At the B3LYP-D4/C-PCM with 12 explicit outer waters level, the monocation [Fe(C2H4NO2)(OH)(H2O)3]⁺ in water solution (octahedral, sextet, ligand bound by 1 amine N and 1 carboxyl O; ligand, in any protonation state: glycinate) shows a ⟨r(Fe–O_carboxyl)⟩ of 2.040 Å, an average bond distance between Fe and the amine N of the ligand of 2.181 Å, a mean Fe–O(hydroxo) distance of 1.869 Å, a d_avg(Fe–OH₂) of 2.101 Å, a hydrogen-bond number NHB (donor: solute, acceptor: outer waters) of 9 and a number of hydrogen bonds donated to the solute by outer-shell water molecules of 4.
At the B3LYP-D4/C-PCM with 12 explicit outer waters level, [Fe(C3H2O4)(H2O)4](aq) (octahedral, quintet, ligand bound by 2 carboxyl O; ligand, in any protonation state: malonate) shows a ⟨r(Fe–O_carboxyl)⟩ of 2.106 Å, a d_avg(Fe–OH₂) of 2.186 Å, a hydrogen-bond number NHB (donor: solute, acceptor: outer waters) of 8 and a number of hydrogen bonds donated to the solute by outer-shell water molecules of 5.